{"compound": "monoclinic NaZr2TiF11", "space_group": "C2/m", "system": "neutral fluorine vacancy defect (v_F) (site 2 of 5), supercell of 30 atoms", "method": "r²SCAN", "total spin moment per cell [μB]": 3, "largest atomic spin magnetic moment [μB]": 1.400}